First-principles data

When the reaction Ti(CH3NCH2)(N(CH3)2)* → Ti(N(CH3)2)* + CH3NCH2* on Si-terminated C54-TiSi2(111) is calculated with rev-vdW-DF2, the Ti-N bond length in the transition state (breaking bond) is 2.74 angstrom, the rigid-slab imaginary frequency at the first-order saddle point, given as a positive number is 46 cm^-1, the net Bader charge of the adsorbate at the transition state is -0.90 e and the ZPE correction to the forward barrier is 0.02 eV. When the elementary step Ti(C6H6)(NH3)* → Ti(C6H6)* + NH3* on TiN(100) with mixed N/Ti termination is calculated with rev-vdW-DF2 (remark: the saddle has no imaginary mode on a rigid slab), the Ti-N bond length in the transition state (breaking bond) is 3.12 angstrom, the net Bader charge of the adsorbate at the transition state is 0.30 e and the ZPE correction to the forward barrier is 0.01 eV. When the reaction Ti(N(CH3)2)* → Ti* + N(CH3)2* on Si-terminated TiSi(210) (axes b < c < a) is calculated with rev-vdW-DF2, the Ti-N bond length in the transition state (breaking bond) is 3.56 angstrom, the rigid-slab imaginary frequency at the first-order saddle point, given as a positive number is 50 cm^-1, the net Bader charge of the adsorbate at the transition state is 0.23 e and the ZPE correction to the forward barrier is -0.02 eV. When the reaction Ti(CH3NCH2)* → Ti* + CH3NCH2* on Al-terminated γ-TiAl(110) is calculated with rev-vdW-DF2 (remark: the surface itself rearranges; a much lower path may exist), the Ti-N bond length in the transition state (breaking bond) is 2.95 angstrom, the rigid-slab imaginary frequency at the first-order saddle point, given as a positive number is 119 cm^-1 and the ZPE correction to the forward barrier is -0.03 eV. We ran rev-vdW-DF2 on the reaction Ti(N(CH3)2)3* → Ti(N(CH3)2)2* + N(CH3)2* on Al-terminated Al3Ti(110) (remark: the program warned about an electronic state) and found that its Ti-N bond length in the transition state (breaking bond) is 2.90 angstrom, its rigid-slab imaginary frequency at the first-order saddle point, given as a positive number is 71 cm^-1, its net Bader charge of the adsorbate at the transition state is -1.23 e and its ZPE correction to the forward barrier is -0.05 eV.